Calculated properties

Pb2ZnBeAs4 in Fmm2, no. 42 by MS1 → calculated E_gap 0.0 eV
La2Te2S in R-3m, no. 166, -3% biaxial strain in the (0001) plane by r²SCAN+D3(BJ) → calculated E_gap 1.1 eV
Pd5FeSb in P4/mmm, no. 123, -0.75% uniaxial strain along [110] by HSEsol → calculated E_gap 0.0 eV
iron(II) niobate in P42/mnm, no. 136 by evGW0@r²SCAN (remark: doubtful) → calculated E_gap 0.6 eV [measured: FeNb2O6 (columbite, Pbcn): optical gap = 2.08 eV (Fe2+ to Nb5+ charge-transfer transition)]